Calculated properties

compound  space group  method  direct optical absorption onset E_onset at 1 μm⁻¹ [eV]  calculated E_onset − E_g [eV]  direct optical absorption onset E_onset at 10 μm⁻¹ [eV]  589 nm absorption coefficient due to k-conserving transitions [per μm]  ideal solar cell efficiency η (thickness L = 0.5 μm, direct absorption) [%]
monoclinic Cr₂TiO₅  C2/c, #15  r²SCAN+U shifted to the HSE06 gap  3.38  0.17  3.54  0.00  1.9